Computed values

one Cu atom on free-standing pristine graphene was studied in r2SCAN+rVV10 (remark: this method missed its lab check), where its E_bind at the most favourable binding site, free-atom reference, positive when bound equals 0.63 eV, its energy of the transition state for crossing the sheet, with the free atom as zero equals 7.93 eV, its energy at the most stable site relative to bulk Cu equals 3.51 eV and its transition-state energy for passing through the sheet, relative to bulk Cu equals 12.07 eV.
one Ru atom on free-standing pristine monolayer h-BN, at 6% biaxial tension was studied in rev-vdW-DF2 on r2SCAN+rVV10 geometries (remark: the same calculation in r2SCAN+rVV10 missed its lab check), where its E_bind at the most favourable binding site, free-atom reference, positive when bound equals 1.71 eV and its energy of the transition state for crossing the sheet, with the free atom as zero equals 1.48 eV.
one Sn atom on free-standing monolayer 1H-MoSe2 with a vacancy of one Mo and all its six Se neighbours was studied in r2SCAN+rVV10 (remark: this method missed its lab check; the empty opening is metastable), where its E_bind at the most favourable binding site, free-atom reference, positive when bound equals 6.87 eV, its energy at the most stable site relative to bulk Sn equals -3.48 eV and its energy of the lowest-energy site referenced to the adatom on the pristine sheet equals -5.76 eV.
Within DFT (r2SCAN), the nitrogen-oxygen complex with each atom occupying its own nickel vacancy in an off-centre position in NiAl (space group #221) (CsCl type structure, 108-site supercell, 4.30 Å apart, on lattice sites 4.96 Å apart, sharing no host neighbours, N beside 4 Al and 1 Ni, O beside 3 Al and 1 Ni) (remark: not checked against measurements; may include binding to the vacancies beside the guests; the interaction reaches far, so further shells and periodic images may matter) is found to have an E_bind (> 0 attractive, < 0 repulsive) of 0.122 eV.
free-standing monolayer 1H-MoS₂ with a 21.8°, S-S-bonded 5-7 tilt boundary and one adsorbed Pb atom was studied in r2SCAN+rVV10 (remark: this method missed its lab check), where its E_bind at the most favourable binding site, free-atom reference, positive when bound equals 2.42 eV, its energy of the transition state for crossing the sheet, with the free atom as zero equals 0.56 eV, its energy at the most stable site relative to bulk Pb equals 0.68 eV, its transition-state energy for passing through the sheet, relative to bulk Pb equals 3.66 eV, its energy of the lowest-energy site referenced to the adatom on the pristine sheet equals -1.31 eV and its energy difference between the penetration transition state and an adatom on the pristine sheet, positive if the transition state is higher equals 1.67 eV.
Within rev-vdW-DF2, one Cr atom on a substrate-free 1H-TaS₂ single layer with an isolated S vacancy in the upper atomic plane of S (remark: the same calculation in r2SCAN+rVV10 missed its lab check) is found to have an E_bind at the most favourable binding site, free-atom reference, positive when bound of 3.16 eV, an energy of the transition state for crossing the sheet, with the free atom as zero of -0.90 eV, an energy at the most stable site relative to bulk Cr of 1.17 eV, a transition-state energy for passing through the sheet, relative to bulk Cr of 3.44 eV, an energy of the lowest-energy site referenced to the adatom on the pristine sheet of 0.47 eV and an energy difference between the penetration transition state and an adatom on the pristine sheet, positive if the transition state is higher of 2.74 eV.
Within r2SCAN+rVV10, one palladium atom on free-standing monolayer 1H-MoS₂ with one molybdenum vacancy (remark: this method missed its lab check) is found to have an E_bind at the most favourable binding site, free-atom reference, positive when bound of 6.82 eV, an energy of the transition state for crossing the sheet, with the free atom as zero of -6.28 eV, an energy at the most stable site relative to bulk Pd of -2.38 eV, a transition-state energy for passing through the sheet, relative to bulk Pd of -1.84 eV, an energy of the lowest-energy site referenced to the adatom on the pristine sheet of -4.17 eV and an energy difference between the penetration transition state and an adatom on the pristine sheet, positive if the transition state is higher of -3.63 eV.
lone Rh atom on a substrate-free pristine 1H-MoTe₂ single layer was studied in RPBE on r2SCAN+rVV10 geometries (remark: the same calculation in r2SCAN+rVV10 missed its lab check), where its E_bind at the most favourable binding site, free-atom reference, positive when bound equals 3.05 eV and its energy of the transition state for crossing the sheet, with the free atom as zero equals -1.61 eV.
Within RPBE on r2SCAN+rVV10 geometries, one Co adatom on freestanding perfect 1H-WSe₂ monolayer with the in-plane lattice expanded by 6% biaxially (remark: the same calculation in r2SCAN+rVV10 missed its lab check) is found to have an E_bind at the most favourable binding site, free-atom reference, positive when bound of 2.46 eV.
one Mn atom on free-standing monolayer 1H-WSe2 with a vacancy of one W and all its six Se neighbours was studied in HSE06+rVV10 on r2SCAN+rVV10 geometries (remark: the same calculation in r2SCAN+rVV10 missed its lab check; the empty opening is metastable), where its E_bind at the most favourable binding site, free-atom reference, positive when bound equals 5.01 eV and its energy of the lowest-energy site referenced to the adatom on the pristine sheet equals -4.74 eV.
Within PBEsol on rescaled r2SCAN geometries, the interstitial-interstitial B–N complex in Cu (space group #225) (108-site supercell) (remark: not checked against measurements; the lone B has another site of nearly the same energy) is found to have a binding energy (most stable structure identified, positive for attraction and negative for repulsion) of 0.271 eV.
one Na atom on a substrate-free 1H-TaS₂ single layer with an isolated S vacancy in the upper atomic plane of S was studied in RPBE on rev-vdW-DF2 geometries (remark: the same calculation in r2SCAN+rVV10 missed its lab check; a site away from the opening is lower), where its E_bind at the most favourable binding site, free-atom reference, positive when bound equals 2.30 eV and its energy of the lowest-energy site referenced to the adatom on the pristine sheet equals 0.40 eV.
lone Mo atom on a substrate-free pristine 1H-WSe₂ single layer was studied in r2SCAN+rVV10 (remark: this method missed its lab check; a lower state that displaces an atom of the sheet isn't counted), where its E_bind at the most favourable binding site, free-atom reference, positive when bound equals 0.87 eV and its energy at the most stable site relative to bulk Mo equals 5.12 eV.
single Sn atom on freestanding graphene with a divacancy reconstructed into three pentagons and three heptagons was studied in HSE06+rVV10 on r2SCAN+rVV10 geometries (remark: the same calculation in r2SCAN+rVV10 missed its lab check), where its E_bind at the most favourable binding site, free-atom reference, positive when bound equals 2.69 eV, its energy of the transition state for crossing the sheet, with the free atom as zero equals 4.94 eV, its energy of the lowest-energy site referenced to the adatom on the pristine sheet equals -2.23 eV and its energy difference between the penetration transition state and an adatom on the pristine sheet, positive if the transition state is higher equals 5.39 eV.
The W_Al-N_i pair in Al (space group #225) (108-site supercell, 3.50 Å apart, sharing 2 host neighbours, N beside 4 Al) was studied in DFT (r2SCAN) (remark: not checked against measurements; the interaction reaches far, so further shells and periodic images may matter; may not be converged with the k-mesh), where its E_bind (> 0 attractive, < 0 repulsive) equals -0.120 eV.
one Ag atom on substrate-free monolayer 1H-MoSe₂ with a Mo-centred vacancy including three of its first-shell Se atoms (cut from the top face) was studied in RPBE on r2SCAN+rVV10 geometries (remark: the same calculation in r2SCAN+rVV10 missed its lab check), where its E_bind at the most favourable binding site, free-atom reference, positive when bound equals 1.62 eV, its energy of the transition state for crossing the sheet, with the free atom as zero equals -1.34 eV, its energy of the lowest-energy site referenced to the adatom on the pristine sheet equals -1.46 eV and its energy difference between the penetration transition state and an adatom on the pristine sheet, positive if the transition state is higher equals -1.18 eV.
Within RPBE on r2SCAN+rVV10 geometries, a lone Sb atom on free-standing trigonal-prismatic (1H) monolayer MoS₂ with two O replacing the stacked S pair of one column (remark: the same calculation in r2SCAN+rVV10 missed its lab check) is found to have an E_bind at the most favourable binding site, free-atom reference, positive when bound of -0.11 eV and an energy of the lowest-energy site referenced to the adatom on the pristine sheet of -0.09 eV.
isolated Cu atom on defective free-standing ML InSe (one V_Se, upper face) was studied in rev-vdW-DF2 on r2SCAN+rVV10 geometries (remark: the same calculation in r2SCAN+rVV10 missed its lab check), where its E_bind at the most favourable binding site, free-atom reference, positive when bound equals 2.53 eV, its energy of the transition state for crossing the sheet, with the free atom as zero equals -1.55 eV, its energy of the lowest-energy site referenced to the adatom on the pristine sheet equals -1.11 eV and its energy difference between the penetration transition state and an adatom on the pristine sheet, positive if the transition state is higher equals -0.13 eV.
Within rev-vdW-DF2 on r2SCAN+rVV10 geometries, one silver atom on an unsupported, defect-free monolayer of 1T-HfS₂ (remark: the same calculation in r2SCAN+rVV10 missed its lab check) is found to have an E_bind at the most favourable binding site, free-atom reference, positive when bound of 1.27 eV.
one potassium atom on an unsupported 1T-phase HfS₂ monolayer with one sulfur vacancy on the upper side was studied in r2SCAN+rVV10 (remark: this method missed its lab check; a site away from the opening is lower), where its E_bind at the most favourable binding site, free-atom reference, positive when bound equals 2.58 eV, its energy at the most stable site relative to bulk K equals -1.66 eV and its energy of the lowest-energy site referenced to the adatom on the pristine sheet equals 0.22 eV.
one Cs atom on free-standing graphene with a single C vacancy whose 3 rim atoms are replaced by N was studied in r2SCAN+rVV10 (remark: this method missed its lab check), where its E_bind at the most favourable binding site, free-atom reference, positive when bound equals 3.58 eV, its energy of the transition state for crossing the sheet, with the free atom as zero equals 7.93 eV, its energy at the most stable site relative to bulk Cs equals -2.81 eV, its transition-state energy for passing through the sheet, relative to bulk Cs equals 8.71 eV, its energy of the lowest-energy site referenced to the adatom on the pristine sheet equals -1.84 eV and its energy difference between the penetration transition state and an adatom on the pristine sheet, positive if the transition state is higher equals 9.67 eV.
one Pb atom on free-standing monolayer 1H-WS2 with a vacancy of one W and all its six S neighbours was studied in rev-vdW-DF2 on r2SCAN+rVV10 geometries (remark: the same calculation in r2SCAN+rVV10 missed its lab check; the empty opening is metastable), where its E_bind at the most favourable binding site, free-atom reference, positive when bound equals 6.98 eV and its energy of the lowest-energy site referenced to the adatom on the pristine sheet equals -5.99 eV.
Within rev-vdW-DF2, one Y atom on a substrate-free 1H-TaS₂ single layer with an isolated S vacancy in the upper atomic plane of S (remark: the same calculation in r2SCAN+rVV10 missed its lab check) is found to have an E_bind at the most favourable binding site, free-atom reference, positive when bound of 5.94 eV, an energy of the transition state for crossing the sheet, with the free atom as zero of -2.56 eV, an energy at the most stable site relative to bulk Y of -1.71 eV, a transition-state energy for passing through the sheet, relative to bulk Y of 1.68 eV, an energy of the lowest-energy site referenced to the adatom on the pristine sheet of 0.72 eV and an energy difference between the penetration transition state and an adatom on the pristine sheet, positive if the transition state is higher of 4.11 eV.
one antimony atom on an unsupported, defect-free monolayer of 1T-TiS₂ was studied in RPBE on r2SCAN+rVV10 geometries (remark: the same calculation in r2SCAN+rVV10 missed its lab check), where its E_bind at the most favourable binding site, free-atom reference, positive when bound equals 1.19 eV and its energy of the transition state for crossing the sheet, with the free atom as zero equals 1.74 eV.
Within rev-vdW-DF2 on r2SCAN+rVV10 geometries, one Ca atom on substrate-free monolayer 1H-MoS₂ with a Mo-centred vacancy complex that includes all six S neighbours, three from each face (remark: the same calculation in r2SCAN+rVV10 missed its lab check; the empty opening is metastable) is found to have an E_bind at the most favourable binding site, free-atom reference, positive when bound of 5.11 eV, an energy of the transition state for crossing the sheet, with the free atom as zero of -4.45 eV, an energy of the lowest-energy site referenced to the adatom on the pristine sheet of -3.76 eV and an energy difference between the penetration transition state and an adatom on the pristine sheet, positive if the transition state is higher of -3.09 eV.
one iridium atom on free-standing monolayer 1H-MoS₂ with one molybdenum vacancy was studied in rev-vdW-DF2 on r2SCAN+rVV10 geometries (remark: the same calculation in r2SCAN+rVV10 missed its lab check), where its E_bind at the most favourable binding site, free-atom reference, positive when bound equals 10.58 eV and its energy of the lowest-energy site referenced to the adatom on the pristine sheet equals -7.12 eV.
Within HSE06+rVV10 on r2SCAN+rVV10 geometries, one Ta atom on a substrate-free 1H-WSe₂ single layer with an isolated Se vacancy in the upper atomic plane of Se (remark: the same calculation in r2SCAN+rVV10 missed its lab check) is found to have an E_bind at the most favourable binding site, free-atom reference, positive when bound of 6.24 eV, an energy of the transition state for crossing the sheet, with the free atom as zero of -1.73 eV, an energy of the lowest-energy site referenced to the adatom on the pristine sheet of -4.39 eV and an energy difference between the penetration transition state and an adatom on the pristine sheet, positive if the transition state is higher of 0.12 eV.
Within HSE06+rVV10 on r2SCAN+rVV10 geometries, single Rh adatom on freestanding single-layer h-BN with an B-centred tetravacancy (central B and its three neighbours removed) (remark: the same calculation in r2SCAN+rVV10 missed its lab check) is found to have an E_bind at the most favourable binding site, free-atom reference, positive when bound of 4.39 eV and an energy of the lowest-energy site referenced to the adatom on the pristine sheet of -3.44 eV.
Within RPBE on r2SCAN+rVV10 geometries, single K adatom on freestanding single-layer h-BN with an B-centred tetravacancy (central B and its three neighbours removed) (remark: the same calculation in r2SCAN+rVV10 missed its lab check) is found to have an E_bind at the most favourable binding site, free-atom reference, positive when bound of 0.39 eV, an energy of the transition state for crossing the sheet, with the free atom as zero of 2.62 eV, an energy of the lowest-energy site referenced to the adatom on the pristine sheet of -0.47 eV and an energy difference between the penetration transition state and an adatom on the pristine sheet, positive if the transition state is higher of 2.54 eV.
one Cu atom on suspended single-layer 1T-SnS₂ with a closest-spaced pair of V_S, one per face was studied in HSE06+rVV10 on r2SCAN+rVV10 geometries (remark: the same calculation in r2SCAN+rVV10 missed its lab check), where its E_bind at the most favourable binding site, free-atom reference, positive when bound equals 2.87 eV, its energy of the transition state for crossing the sheet, with the free atom as zero equals -1.99 eV, its energy of the lowest-energy site referenced to the adatom on the pristine sheet equals -0.33 eV and its energy difference between the penetration transition state and an adatom on the pristine sheet, positive if the transition state is higher equals 0.55 eV.
Within rev-vdW-DF2 on r2SCAN+rVV10 geometries, one Li atom on free-standing pristine monolayer 1H-WSe2 (remark: the same calculation in r2SCAN+rVV10 missed its lab check) is found to have an E_bind at the most favourable binding site, free-atom reference, positive when bound of 1.03 eV and an energy of the transition state for crossing the sheet, with the free atom as zero of 1.99 eV.
a single S atom interacting with a free-standing graphene sheet with one C vacancy was studied in r2SCAN+rVV10 (remark: barely checked against measurements), where its atomic binding energy at the strongest binding site (free-atom reference, exothermic positive) equals 7.13 eV.